First-principles data

Crystal	Space group	Case	Functional	Remark	Result	measured
Co-Pt-Ni compound CoPt2Ni4	C2/m	(100) slab, 8.4 Å thick layer	r²SCAN	-	density of states within about 0.2 eV of the Fermi energy 0.934 states/eV per atom; spin polarization near the Fermi level -67.65 %; maximum site-projected spin moment 2.065 μB	-
Ba-Hf-Au-Ga compound BaHfAu2Ga2	P-6m2	(11-20) slab, 8.9 Å thick layer	vdW-DF3-opt1	-	density of states within about 0.2 eV of the Fermi energy 0.751 states/eV per atom	-
Pd-Au-In compound PdAu4In	C2/m	(100) slab, 13.0 Å thick layer	LDA	-	density of states within about 0.2 eV of the Fermi energy 0.362 states/eV per atom	-
Ca2Pd	P-62m	(10-10) surface, 20.5 Å film	r2SCAN+SOC	-	density of states within about 0.2 eV of the Fermi energy 0.475 states/eV per atom	-
V-Pt compound V7Pt	I4/mmm	(100) slab, 8.4 Å thick layer	r2SCAN+SOC	-	density of states within about 0.2 eV of the Fermi energy 1.006 states/eV per atom	-
2H-TaS2	P63/mmc	-	r2SCAN+D3(BJ)	doubtful: the average over energy may be far from the value at the Fermi level itself, and can even change the other way	density of states within about 0.2 eV of the Fermi energy 0.757 states/eV per atom	-
Nb3MoCN2 (010)	Immm	10.9 Å thick layer	r²SCAN	-	density of states within about 0.2 eV of the Fermi energy 0.417 states/eV per atom	-
La3Co2Si2N3	I4/mmm	-	HSE	-	density of states within about 0.2 eV of the Fermi energy 0.222 states/eV per atom	-
niobium nickel phosphide (Nb4NiP)	P4/mcc	(101) slab, 7.7 Å thick layer	r²SCAN	-	density of states within about 0.2 eV of the Fermi energy 0.940 states/eV per atom	-
holmium ruthenium silicide (HoRu2Si2)	I4/mmm	-	HSE03	-	density of states within about 0.2 eV of the Fermi energy 0.393 states/eV per atom; spin polarization near the Fermi level -3.91 %; maximum site-projected spin moment 4.051 μB	ordered moment 9.25 μB (for Ho)
zirconium boride (ZrB12)	Fm-3m	(001) slab, 11.0 Å thick layer	r²SCAN	-	density of states within about 0.2 eV of the Fermi energy 0.153 states/eV per atom	-
platinum arsenide (PtAs)	P63/mmc	-	GGA-PBEsol	-	density of states within about 0.2 eV of the Fermi energy 0.475 states/eV per atom; mean Fermi speed 6.839 10⁵ m/s	-
zirconium titanium nitride (ZrTiN2)	I41/amd	(001) slab, 4.4 Å thick layer	SCAN+rVV10	-	density of states within about 0.2 eV of the Fermi energy 0.543 states/eV per atom	-
W-Cr compound WCr	Imma	(001) slab, 8.5 Å thick layer	HISS+SOC	-	density of states within about 0.2 eV of the Fermi energy 0.534 states/eV per atom	-
Ba-Ir-Ni-Zn compound Ba2IrNiZn6	R-3m	-	optB88-vdW	-	density of states within about 0.2 eV of the Fermi energy 0.359 states/eV per atom	-
HfZr3Au2	P4mm	-	LDA	-	density of states within about 0.2 eV of the Fermi energy 0.504 states/eV per atom	-